First-principles data

## gaseous WCp(CO), name: carbonyl(cyclopentadienyl)tungsten
ωB97M-V without VV10//ωB97X-D3(BJ) results
remark: not checked against measurements; a ground state's spin is unsure
α_iso (static, electronic): 16.7 Å3

## La7Pd3 (P63mc), geometry optimized at the r²SCAN level
GGA-PBEsol results
mean Fermi velocity vF: 1.90 ×10⁵ m/s

## hydrogen interstitial in a-InGaZnO4, averaged over sites
HSE06 + transition-state theory with r2SCAN prefactors results
remark: a learned potential made the glass; not checked against measurements; only 18 of 64 sites gave a value; in r2SCAN it would probably ionise first at some sites; a larger cell would probably lower r2SCAN's barrier at most sites
log₁₀ Γ (Γ in s⁻¹), minimum-barrier hop from metal-bonded H to hydroxyl, charge -1, T = 100 °C: -2.5
log₁₀ Γ (Γ in s⁻¹), minimum-barrier hop from metal-bonded H to hydroxyl, charge -1, T = 250 °C: 2.0
log₁₀ Γ (Γ in s⁻¹), minimum-barrier hop from metal-bonded H to hydroxyl, charge -1, T = 400 °C: 4.6

## gas-phase reaction Sn(NH2)2 → Sn(NH2) + NH2
a collision-limit estimate on ωB97M(2)//PBE0-D3(BJ) results
remark: not checked against measurements
upper bound on log10(k∞/s⁻¹) at 200 °C: -18.0
upper bound on log10(k∞/s⁻¹) at 300 °C: -11.9
upper bound on log10(k∞/s⁻¹) at 400 °C: -7.6

## ordered In0.125Al0.875N (Cm), Sb substitutional on Al (Sb_Al), ordered compound, not a random alloy, Wyckoff site 2a, 4 × N at d_avg = 1.91 Å
DD-RSH-CAM results
remark: a charge may not be stable
(1-/2-) thermodynamic transition level above the valence band edge: 5.11 eV
(1-/2-) thermodynamic transition level below the conduction band edge: 0.11 eV

## dipolar dissociation (DD) channel e⁻ + PHCl2 → H⁻ + [PCl2]⁺ + e⁻ (gas phase)
PBE0-D3(BJ)//ωB97X-D3(BJ) results
remark: not checked against measurements
thermochemical threshold Eth(0 K): 11.02 eV

## HCO_ad → CH_ad + O_ad on δ-Ni2Si (100) (Ni-terminated, axes b < a < c)
harmonic transition-state theory on r2SCAN+rVV10//rev-vdW-DF2 results
remark: the same calculation in rev-vdW-DF2 missed its lab check on barriers
decadic logarithm of the forward rate coefficient in s⁻¹ at 200 °C: 2.5
decadic logarithm of the forward rate coefficient in s⁻¹ at 300 °C: 4.2
decadic logarithm of the forward rate coefficient in s⁻¹ at 400 °C: 5.5
log10 of the reverse rate constant in s⁻¹ at 300 °C, per site at unit coverages: 2.3

## CH3CH2I adsorbed on Ni(111)
detailed balance with unit sticking on optB88-vdW//rev-vdW-DF2 results
remark: the same calculation in rev-vdW-DF2 missed its lab check on binding energies
log10(kd/s⁻¹) for desorption at 200 °C: 4.8
log10(kd/s⁻¹) for desorption at 300 °C: 6.7
log10(kd/s⁻¹) for desorption at 400 °C: 8.0

## gaseous SiH2, name: silylene
binary-encounter-Bethe (BEB) theory on Hartree-Fock orbitals with an ωB97M-V threshold results
remark: not checked against measurements
Maxwell-averaged electron ionisation rate coefficient ⟨σv⟩ at Te = 2 eV: 3e-16 m³/s
Maxwell-averaged electron ionisation rate coefficient ⟨σv⟩ at Te = 3 eV: 2e-15 m³/s
Maxwell-averaged electron ionisation rate coefficient ⟨σv⟩ at Te = 5 eV: 1.1e-14 m³/s
Maxwell-averaged electron ionisation rate coefficient ⟨σv⟩ at Te = 10 eV: 4.5e-14 m³/s

## reorganized amorphous SiO2 surface with OH termination after HF adsorption to a coverage of 5.5 nm⁻², reaction HF(g) → HF(surface, split or whole), 1.45 nm² supercell
r2SCAN+rVV10 results
remark: not checked against measurements; a rebuilt layer, which a real surface needn't reach; one patch of a glass that a learned potential made
average reaction energy from zero to this coverage: -0.91 eV
mean reaction energy between 4.1 nm⁻² and this coverage: -0.76 eV

## reaction of adsorbed N(CH3)2 with adsorbed HCOOH to form adsorbed HN(CH3)2 and HCOO on W(110)
RPBE//rev-vdW-DF2 results
remark: not checked against measurements
reaction energy with each species adsorbed separately: -0.51 eV

## Si (Fd-3m), decohesion between adjacent (311) planes, separated into stepped faces in a 7.69 Å by 13.33 Å, 73° simulation cell
r²SCAN results
remark: not checked against measurements
ideal work of separation to form two relaxed surfaces in the most favorable configuration found with r2SCAN: 3.00 J m⁻²

## gas-phase ion-pair formation e⁻ + IrCp(CO)(SMe2) → IrCp(SMe2)⁻ + CO⁺ + e⁻
ωB97M-V//ωB97X-D3(BJ) results
remark: not checked against measurements
thermochemical threshold Eth(0 K): 16.44 eV

## a free-standing (111) film of 2 cation layers cut from cubic P-43m ZrO2, bare
r2SCAN+rVV10 results
remark: not checked against measurements; the film left that phase as it relaxed, and what it became depends on the search
average bond length of 3-fold coordinated surface O: 2.23 Å
Bader partial charge averaged over surface oxygen atoms bridging 3 cations: -1.35 e
average bond length of 4-fold coordinated surface O: 2.19 Å
Bader partial charge averaged over surface oxygen atoms bridging 4 cations: -1.33 e

## free pair of neutral boron and lead atoms, lowest electronic state obtained, classical binary collision, repulsive part of the potential only, energy in the centre-of-mass frame
scalar-relativistic Hartree-Fock results
remark: not checked against measurements
transport cross-section σtr at E = 100 eV: 2.94 Å²
transport cross-section σtr at E = 300 eV: 1.67 Å²
transport cross-section σtr at E = 1000 eV: 0.803 Å²
transport cross-section σtr at E = 3000 eV: 0.360 Å²

## strained Si(001)-2x1:H (−1.5% in-plane, negative for compression), reaction Sn (second layer) + Si (top layer) → Sn (top layer) + Si (second layer) (direct exchange between the top two layers; the two bonded atoms swap places directly, with no adatom or vacancy to help), 2.29 nm² supercell
transition-state theory on HSE06-D3(BJ)//r2SCAN+rVV10 results
remark: not checked against measurements
log10 k (k in s⁻¹) at 400 °C: -9.6
log10 k (k in s⁻¹) at 600 °C: -4.2
log10 k (k in s⁻¹) at 800 °C: -0.8
log10 k (k in s⁻¹) at 1000 °C: 1.5

## a-MoO3 (4.1 OH/nm², model of Mo native oxide) vs. a-SiO2 (4.1 OH/nm²), initial uptake of tricarbonyl(1,3-cyclohexadiene)ruthenium with no inhibitor, at 10 Pa precursor
transition-state theory on optB88-vdW//r2SCAN+rVV10 (no better than guessing on published processes) results
remark: r2SCAN+rVV10 missed its lab check on sticking probabilities; first steps on ideal surfaces, not a film's selectivity; one patch of a glass that a learned potential made; the limits are for a further step that takes 1 s or no time; the slab has a lower form; this approach missed its lab check on selectivity; uptake on SiO2 may be too low; uptake on oxidised Mo is rough
lower limit of log10 of the uptake rate on oxidised Mo over that on SiO2 at 150 °C: -1.5
lower limit of log10 of the uptake rate on oxidised Mo over that on SiO2 at 250 °C: -1.3
lower limit of log10 of the uptake rate on oxidised Mo over that on SiO2 at 350 °C: -1.1
upper bound on log10(rox-Mo/r_SiO2) at 150 °C: 6.9
upper bound on log10(rox-Mo/r_SiO2) at 250 °C: 7.2
upper bound on log10(rox-Mo/r_SiO2) at 350 °C: 5.8

## gas-phase reaction Hf(NEtMe)(OMe)3 → HfH(OMe)3 + MeN=CHMe
CCSD(T)//PBE0-D3(BJ) results
remark: not checked against measurements; the saddle lies below the separated products
enthalpy of activation at 298 K (one step): 167.6 kJ/mol

## B segregated to the coincidence interface between W(001) and TiN(001), one solute per 0.80 nm² of interface, lattice-matched at 8:9 surface cells with a 45° twist, mismatch strain of -0.2% and -0.2% taken up by TiN
RPBE results
remark: not checked against measurements; an idealized interface, with no sites tried inside the TiN
ΔE_seg for the lowest-energy segregation site, bulk W interstitial reference (negative = attractive): -3.80 eV

## N–OH bond cleavage in gas-phase N(OH)
r2SCAN-D4//ωB97X-D3(BJ) results
remark: not checked against measurements
bond dissociation energy at 0 K: 3.19 eV

## a 6-atom Zn cluster on bare AlN(10-10), unreacted with the surface
rev-vdW-DF2 results
remark: the same calculation in r2SCAN+rVV10 missed its lab check; a larger cell may hold a lower, longer shape
energy of the heaped or upright form less the flat-lying form: 0.03 eV

## amorphous Si3N4 with 4.3 NH2 and 4.3 NH per nm², reaction N-H* + RuCp2 → N-Ru(C5H5)* + CpH (RuCp2 = bis(cyclopentadienyl)ruthenium), 1.16 nm² cell, gas at 10 Pa
transition-state theory on rev-vdW-DF2//r2SCAN+rVV10 results
remark: not checked against measurements; its edge-sharing tetrahedra may be unusually reactive; one patch of a glass that a learned potential made; the slab has a lower form
Ea for desorption of the gaseous product (Arrhenius, 250 °C): 0.74 eV
log10(k_des/s⁻¹) of the gaseous product at 250 °C: 11.3

## the reaction CH3C(CH)N* → CH3C(C)N* + H* on Al/Ni-terminated NiAl(110)
rev-vdW-DF2 results
remark: not checked against measurements
reaction energy with each species adsorbed separately: 0.48 eV

## Cu replacing Ru at the coincidence heterointerface of RuAl(110) and the Si-terminated (111) face of 3C-SiC, one solute per 1.64 nm² of interface, lattice-matched at 13:20 surface cells with a 16.1° twist, mismatch strain of 0.8% and -1.3% taken up by SiC
GGA-PBEsol results
remark: the same calculation in r2SCAN missed its lab check; an idealized interface, with no sites tried inside the SiC
Rice-Wang change in work of separation per solute atom, solute on the RuAl fracture surface (negative if embrittling): -0.18 eV